formula	symmetry	case	theory	remark	result
gas-phase ion-pair formation e⁻ + SiH2(OMe2) → SiH2⁻ + Me2O⁺ + e⁻	-	-	PBE0-D3(BJ)//ωB97X-D3(BJ)	not checked against measurements	Eth (thermochemical, 0 K) 9.22 eV
YRhSn	P-62m, No. 189	r2SCAN-relaxed structure	r²SCAN+SOC	-	resistivity–mean free path product for transport along a, constant-λ approximation 28.6 ×10⁻¹⁶ Ω m²; (ρ₀λ)_c, constant mean free path 13.5 ×10⁻¹⁶ Ω m²; ρ×λ figure of merit (constant mean free path, from the isotropic average of the conductivity tensor) 20.8 ×10⁻¹⁶ Ω m²
gaseous AlH2(OtBu)	-	name: (tert-butoxo)dihydridoaluminium	PBE0-D3(BJ)//ωB97X-D3(BJ)	not checked against measurements; the ion is at best metastable	adiabatic electron affinity EA_ad 0.22 eV; vertical detachment energy of the anion 1.00 eV
gaseous CoI2	-	-	PBE0-D3(BJ)	spin-orbit coupling is treated only roughly	d(Co-I), centre to ligand 2.408 Å; partial charge on the central Co from IAO population analysis 0.98 e; q_Bader(Co), central atom 0.85 e
amorphous Si₃N₄ surface with 4.3 NH₂ nm⁻² and 4.3 NH nm⁻²	-	tetrakis(dimethylamido)hafnium adsorbed on a full inhibitor layer of pivalic acid (bound by tBuCOOH + NH2* → C5H9O2* + NH3; 3.4 per nm²), less one molecule per cell,, simulation cell cross-section 1.16 nm²	r²SCAN+rVV10	not checked against measurements; one patch of a glass that a learned potential made; the slab has a lower form	molecular ΔE_ads (negative for binding) -0.76 eV
amorphous MoO3 with 4.1 OH per nm² (a model of molybdenum's native oxide)	-	tetrakis(ethylmethylamido)hafnium adsorbed, 1.46 nm² cell	HSE06-D3(BJ)//r²SCAN+rVV10	not checked against measurements; an electron probably moves on adsorption; one patch of a glass that a learned potential made	molecular ΔE_ads (negative for binding) -2.11 eV
bare W(110) slab	-	tetrakis(dimethylamido)hafnium adsorbed on a full inhibitor layer of benzotriazole (bound by benzotriazole → C6H5N3*; 2.0 per nm²), less one molecule per cell,, simulation cell cross-section 1.48 nm²	rev-vdW-DF2//r²SCAN+rVV10	not checked against measurements	molecular ΔE_ads (negative for binding) -1.83 eV
clean NiAl(110) slab	-	C atom (bonded to H, 2 C and Co; one of 5 alike) of intact adsorbed CoCp(CO)2, areal coverage of 1.08 per square nanometer	r²SCAN ΔSCF on r²SCAN+rVV10 geometries	its lab check passed, but had no case like this	Fermi-referenced C 1s XPS binding energy calibrated to a single measured peak 284.39 eV
gaseous MoPhF5⁻	-	doublet, anion of: pentafluoro(phenyl)molybdenum	ωB97X-D3(BJ)	-	lowest Hirshfeld spin population on a single F atom -0.01; maximum Hirshfeld Nα − Nβ on one F atom 0.07
wurtzite Al₀.₆₇Sc₀.₃₃N with C and O substituting for 2.08% and 2.08% of the anions, respectively	-	fully relaxed, single Al₃₂Sc₁₆CN₄₆O SQS	LDA	-	longitudinal acoustic velocity along c (open circuit) 8.53 km/s
low-density a-InGaZnO₄ (ρ = 5.53 g/cm³)	-	Zn atom (bonded to 4 O; 2.59 Å from the defect) at interstitial H (charge +1; as a hydroxyl; nearest metals In at 2.5 Å, Zn at 2.6 Å, Zn at 2.8 Å, Ga at 2.9 Å and Zn at 3.2 Å)	r²SCAN	such values missed their lab check; a learned potential made the glass	C_Q(⁶⁷Zn) 25.6 MHz; asymmetry parameter η of the electric field gradient tensor 0.80
reaction IrH(PF3)4(g) + CH3OH(g) + 7/4 O2(g) → Ir(s) + 4 PF3(g) + CO2(g) + 5/2 H2O(g)	-	-	RPBE//rev-vdW-DF2	this method missed its lab check, putting depositions too far uphill	ΔEel for the reaction -5.81 eV; reaction free energy at 200 °C with each gas at 1 bar -8.71 eV; reaction free energy at 300 °C with each gas at 1 bar -9.28 eV; reaction free energy at 400 °C with each gas at 1 bar -9.84 eV
amorphous oxide with a metal composition of In:Ga:Zn = 10:1:1	-	O atom (bonded to 3 In and 1 Ga at 1.99 to 2.24 Å), defect-free, melt-quenched sample 3	HSE06 on r²SCAN geometries	such values missed their lab check; a learned potential made the glass	C_Q(¹⁷O) 1.81 MHz
interstitial H in amorphous Ga-Zn oxide (Ga:Zn = 1:2)	-	156-atom sample no. 7	HISS	a learned potential made the glass; not checked against measurements	position of the (+1/-1) defect level below the bottom of the conduction band (energetically most favourable site for each charge, hydride centres only at -1) -0.21 eV; CTL (+1/-1) depth from the CBM, most stable site at each charge -0.21 eV
Cu₂O(100) slab with 5.6 bridge-bonded OH per nm² (native Cu oxide model)	-	reaction MoOF4 → MoOF3* + F*, simulation cell cross-section 1.43 nm²	HSE06-D3(BJ)//r²SCAN+rVV10	r2SCAN+rVV10 missed its lab check on barriers; a lower path may exist; an electron probably moves on adsorption	ΔE‡ (from the adsorbed state) 1.04 eV
the Σ3 (0001) twin boundary in corundum Al2O3	-	-	r²SCAN	not checked against measurements	work of separation (W_sep) 3.02 J/m²